DFT results

Formula, Symmetry, Case, Method, Remark, Result, lab value
TaNb3C4, R-3m, "(11-20) surface, 4.7 Å film", DFT (PBEsol), -, work function 4.10 eV, -
α-cristobalite germanium(IV) oxide, #92, "F_i^{×} defect, 24-site supercell", r2SCAN meta-GGA, -, net spin moment of the cell 1 μB; largest spin moment on one atom 0.426 μB, -
anatase titanium(IV) oxide(110) surface, #141, 5.3 Å thick film, DFT-LDA, -, electron affinity 4.71 eV, "TiO2 (anatase, I41/amd): electron affinity 4.1 eV (conduction band minimum relative to vacuum)"
TaMoSe2Te2, #187, "Te_i^{×} defect, 24-atom host supercell, chemical potentials taken from the elemental phases", r2SCAN+rVV10, doubtful: it includes the strain energy of another functional's geometry, defect formation energy 3.13 eV, -